DFT results

We ran PBEsol on HSE06 geometries on F on As's site in zinc-blende GaAs [F-43m] (charge +1, spin 1/2, about Cs symmetry, nucleus: As with 4 Ga at 2.44 to 2.46 Å, 2.45 Å from the atom with the most spin, mean of 2 alike) (remark: this charge is never the stable one) and found that its eQV_zz/h at the ⁷⁵As nucleus is 22.0 MHz and its spin density integrated over the atom's Voronoi cell is 0.051 electrons.